{"compound": "Pb4ThNa (001) surface", "space_group": "P4/mmm, No. 123", "method": "r2SCAN+rVV10", "surface energy [J/m2]": 0.57}
{"compound": "Sn2NiSr (130) surface", "space_group": "Cmcm, No. 63", "system": "spin polarization neglected", "method": "DFT-PBE", "surface energy [J/m2]": 0.74}
{"compound": "Sn2Ir (111) surface", "space_group": "Fm-3m, No. 225", "method": "r2SCAN+rVV10", "surface energy [J/m2]": 1.03}
{"compound": "BiCe2N2 (105) surface", "space_group": "I4/mmm, No. 139", "method": "r2SCAN+rVV10", "surface energy [J/m2]": 1.06}
{"compound": "CsBO2 (201) surface", "space_group": "C2, No. 5", "method": "r2SCAN+rVV10", "surface energy [J/m2]": 0.21}
{"compound": "B11 AgZr (001) surface", "method": "DFT-PBE", "surface energy [J/m2]": 1.08}
{"compound": "MgPt2Sb", "space_group": "Fm-3m", "system": "(111) surface, another cut", "method": "DFT (r2SCAN)", "remark": "perhaps lowered by a distortion", "surface energy [J/m2]": 0.74}
{"compound": "Hg2CdCl6", "space_group": "P-31m", "system": "(10-10) surface", "method": "r2SCAN+rVV10", "surface energy [J/m2]": 0.25}
{"compound": "Y2Ge3Cl12", "space_group": "P-3", "system": "(0001) surface", "method": "r2SCAN+D4", "surface energy [J/m2]": 0.09}
{"compound": "FeMnTaSi (210) surface", "space_group": "F-43m, No. 216", "system": "spin polarization neglected", "method": "DFT (r2SCAN)", "surface energy [J/m2]": 3.41}
{"compound": "Heusler SnTiRu2 (100) surface", "method": "r2SCAN+rVV10", "surface energy [J/m2]": 2.96}
{"compound": "BeIr2 (110) surface", "space_group": "I4/mcm, No. 140", "method": "DFT-PBE", "surface energy [J/m2]": 2.32}